DFT results

r²SCAN gives the Sn_N defect in Ga2NAs [No. 160] (1 in every 7 substituted) a ΔE_sub of 0.4 eV. PBE predicts that a (0 0 1)-oriented surface of marcasite-type NiSb2 (slab thickness = 11.7 Å) has a ⟨d_NN⟩ of 2.508 angstrom, a film thickness (nucleus to nucleus) of 9.638 angstrom and a minimum distance between any two atoms of 2.456 angstrom. r²SCAN gives a (110)-cut slab of WGeSi (approximately 14 Å thick, with Sn on the outermost Ge sites) a work function φ of 4.5 eV. PBE gives the neutral v_O defect (next to 3 Al) in In2GaAlO6 [No. 187] (30 atoms/cell) a calculated largest energy gap near the Fermi level of 0.983 eV and a calculated gap between the highest occupied and lowest unoccupied levels of 0.283 eV. PBE predicts that a (0 0 1)-oriented surface of AgFeAs [No. 129] (slab thickness = 18.3 Å) (remark: doubtful) has a γ_surf of 0.7 J/m^2. r²SCAN predicts that Ca2N [No. 166] has a N(E) within ~0.2 eV of E_F of 0.267 states/eV per atom and a Fermi-surface average of v_F of 5.171 10⁵ m/s. PBE gives a (1 0 0)-oriented surface of Ga2AlAs3 [No. 44] (slab thickness = 6.0 Å) a valence band maximum below the vacuum level of 5.1 eV. PBEsol predicts that the As_S defect (site 5 of 5) in Cd6S5Se [No. 156] (dopant: As, 6.67%) (remark: doubtful: the moment doesn't fit the electron count, so bands are partly filled on this k-mesh) has a calculated largest energy gap near the Fermi level of 0.433 eV and a calculated gap between the highest occupied and lowest unoccupied levels of 0.000 eV. r²SCAN predicts that a (1 1 1)-oriented surface of CaCl2 [No. 225] (slab thickness = 15.3 Å) has an electron affinity (EA) of 2.1 eV. HSE06@PBE predicts that chalcopyrite AgGaSe2 [No. 122] has a calculated bandgap of 1.1 eV. Experiment gives it a band gap of 1.83 eV (chalcopyrite, 300 K). HSE06@PBE gives InGaP2 [No. 156] a calculated bandgap of 1.4 eV. Measurements on Ga0.5In0.5P (alloy, F-43m) find a band gap of 1.9 eV (298 K, direct, random alloy (disordered Ga/In)). PBEsol gives a (0 0 1)-oriented surface of orthorhombic BaCl2 [No. 62] (slab thickness = 18.7 Å) an electron affinity (EA) of 1.5 eV. PBEsol predicts that a (1 1 1)-oriented surface of cuprite (Cu2O) (slab thickness = 9.8 Å) has a γ_surf of 0.9 J/m^2. PBEsol predicts that CdMg2ZnO4 [No. 38] has a conduction-band effective mass of 0.25 m_0. PBE+D4 predicts that a (1 1 0)-oriented surface of zinc-blende CdSe (slab thickness = 4.3 Å) has an electron affinity (EA) of 3.8 eV. In experiments on CdSe (hexagonal, P63mc), the electron affinity is 4.95 eV. PET-OMat-S (machine-learned potential) gives Ta4CN [No. 11] a G_VRH of 105.3 GPa, a Young's modulus (Voigt–Reuss–Hill average) of 276.9 GPa, a frequency of the highest optical mode at Γ in the computed cell of 657.4 1/cm, a Poisson's ratio (Voigt–Reuss–Hill average) of 0.314, a longitudinal sound velocity v_l (polycrystalline) of 5.069 km/s and a polycrystalline shear wave velocity of 2.640 km/s. PBEsol predicts that HgZnSe2 [No. 156] has a volume per atom of 26 Å³ per atom. PBEsol gives a (11-20)-oriented surface of BeGeAs2 [No. 156] (slab thickness = 5.7 Å) a ⟨d_NN⟩ of 2.269 angstrom, a film thickness (nucleus to nucleus) of 4.244 angstrom and a minimum distance between any two atoms of 2.199 angstrom. HSE06@PBE gives a sheet of SnPtS2Se2 [P2/m] (2 layers) a calculated smallest valence-to-conduction band gap at the same k-point of 1.976 eV. WC predicts that a (0 1 0)-oriented surface of Nb2AsP [No. 44] (slab thickness = 3.4 Å) has a valence band maximum below the vacuum level of 5.0 eV. PET-MAD-S 1.6 (machine-learned potential) predicts that Ga5AlP3As3 [No. 6] has a volume per atom of 22 Å³ per atom. PBEsol gives HfTi3O8 [C222] a static dielectric constant ε_0 of 70. PBE+D3(BJ) predicts that a two-dimensional crystal of GaSe [No. 187] (4L) has a cleavage energy of 0.3 J/m^2. PBE predicts that the neutral v_Sb defect in B2AsSb [No. 115] (32 atoms/cell) has an avg. 1NN radial relaxation around the defect (+ outward, − inward) of -0.189 angstrom and a largest host-atom relaxation distance of 0.766 angstrom. PBEsol gives a (0 0 1)-oriented surface of rock-salt NbC (slab thickness = 11.1 Å) a work function φ of 3.8 eV. Experiment gives NbC (Fm-3m) a work function of 4.02 eV (298 K). PET-OMat-S (machine-learned potential) gives a (0 1 0)-oriented surface of B4N3P [No. 8] (slab thickness = 5.5 Å) (remark: doubtful: the cells may differ in a second way, such as a distortion that only some of them made, so their differences needn't come from the stated change) a γ_surf of 0.1 J/m^2. PET-OMat-S (machine-learned potential) predicts that a (1 0 0)-oriented surface of ZrCuSiP [No. 129] (slab thickness = 7.1 Å) has a γ_surf of 1.7 J/m^2. PBE+D3(BJ) predicts that a two-dimensional crystal of ZnCd3Se4 [No. 121] (layer count 1) has a hole eff. mass (directional harmonic avg.) of 0.675 m_0. PBE predicts that a (0 0 1)-oriented surface of TiGeSi [No. 15] (slab thickness = 4.3 Å) (remark: doubtful: it includes the strain energy of another functional's geometry) has a γ_surf of 1.5 J/m^2. PBEsol predicts that a (0 1 0)-oriented surface of TiIrO4 [No. 14] (slab thickness = 9.7 Å) has a γ_surf of 1.5 J/m^2. PBEsol predicts that a (0 1 0)-oriented surface of TiMo [No. 65] (slab thickness = 9.3 Å) has a N(E) within ~0.2 eV of E_F of 1.194 states/eV per atom. PBE+D3(BJ) gives a two-dimensional crystal of In5GaSe4S2 [No. 8] (2L) a cleavage energy of 0.3 J/m^2.